Computed values

trigonal Ga2AlPAs2 (11-20) in P3m1, 5.9 Å film
functional: GGA-PBE
remark: doubtful: it includes the strain energy of another functional's geometry
surface energy σ: 0.69 J/m2

hexagonal Nb2MoCN2 (11-20) in P-6m2, 8.9 Å film
functional: GGA-PBE
surface energy σ: 2.53 J/m2

tetragonal TaPO5 (100) in P4/nmm, 6.5 Å film
functional: vdW-DF-cx
remark: doubtful: it includes the strain energy of another functional's geometry
surface energy σ: 1.38 J/m2

rhombohedral In2PSb (11-20) in R-3m, 8.0 Å film
functional: GGA-PBE
surface energy σ: 0.44 J/m2

trigonal PtSeTe (10-10) in P-3m1, 17.0 Å film
functional: PET-OMAD-S (machine-learned potential)
surface energy σ: 0.75 J/m2

TiO2(B) in C2/m, (100) face, 17.3 Å film
functional: PBE+U
surface energy σ: 0.83 J/m2
experiment: TiO2 (rutile, P42/mnm): mean surface energy = 2.2 J/m² (anhydrous surface)

monoclinic MgGeO3 (100) in C2/m, 5.3 Å film
functional: GGA-PBEsol
surface energy σ: 0.89 J/m2

monoclinic ScAl2In3N6 (010) in C2/m, 4.7 Å film
functional: PET-MAD-S 1.6 (machine-learned potential)
surface energy σ: 2.57 J/m2